Within DFT-r2SCAN, ScPd7Te2 [I4/mmm] is found to have a ΔEf of -0.52 eV per atom.
Within DFT-r2SCAN, MgPoO₃ [Pnma, orthorhombic] is found to have a ΔEf of -1.85 eV per atom.